Calculated properties

crystal & case & theory & remark & result \\
\hline
regular Ge-Ge bond with added H near the interface of GeO$_2$ on Ge(001) & 1.1 Å deep in Ge, measured from interface 1 & HSE06 & one site in one model; a metastable level; the passivant doesn't stay bonded at the defect; the defect moves or rebonds away from this site; includes a wider rearrangement of the stack; this method missed its lab check & E$_t$ − E$_v$ (+1/0), Ge 0.45 eV; E$_t$ − E$_v$ (0/-1), Ge 0.07 eV \\
an O vacancy with added F near the interface of Al2O3 on Ge(001) & 0.4 Å into the amorphous Al2O3 from interface 1, the upper (001) face of Ge against Al2O3 & HSE06 & one site in one model; a metastable level; includes a wider rearrangement of the stack; its depth differs with its charge; this method missed its lab check & E$_t$ − E$_v$ (0/-1), Ge 0.36 eV \\
H interstitial close to the Ge(001)/HfO$_2$ interface & interface 1 (upper (001) face of Ge, against HfO$_2$), 3.9 Å deep in Ge, 1 bonded Ge neighbours when charged +1, 1 when charged -1 & HSE06 & one site in one model; one charge is only metastable; includes a wider rearrangement of the stack; not converged with the cell's size; its depth differs with its charge; this method missed its lab check & E$_t$ − E$_v$ (+1/0), Ge 2.94 eV; E$_{CBM}$(Ge) − ε(+1/0) -2.27 eV; defect level (+1/0) above E$_V$ of a-HfO$_2$ 4.78 eV; (+1/0) charge transition level below the CBM of amorphous HfO$_2$ 0.78 eV; E$_t$ − E$_v$ (+1/-1), Ge 1.62 eV; E$_{CBM}$(Ge) − ε(+1/-1) -0.95 eV \\
V_O near the SiO$_2$/Ge(001) interface & a-SiO$_2$ side, 5.3 Å from interface 2, site with 2 Si nearest neighbors & HISS & one site in one model; one charge is only metastable; the same calculation in HSE06 missed its lab check & E$_t$ − E$_v$ (+2/+1), Ge -0.52 eV; E$_t$ − E$_v$ (+2/0), Ge -1.69 eV; E$_t$ − E$_v$ (+1/0), Ge -2.85 eV \\